Crystal; System; Functional; Reacting Co-C distance at the transition state [Å]; Reacting Co-Cu distance at the transition state [Å]; Reacting C-Cu distance at the transition state [Å]
clean Cu(111) surface; "reaction CoCp(CO)2 → Co(C5H5)(CO)* + CO* (CoCp(CO)2 = dicarbonyl(cyclopentadienyl)cobalt) at a full inhibitor layer of butanethiol (bound by BuSH → C4H9S* + ½ H2; 6.1 per nm²), less one molecule per cell,, 1.48 nm² surface unit cell"; r²SCAN+rVV10; 3.30; 2.43; 2.42